First-principles data

compound, symmetry, system, theory, calculated E_gap [eV]
trigonal AsGe2SbTe5, P3m1, -1% biaxial strain in the (0001) plane, DFT-PBEsol, 0.00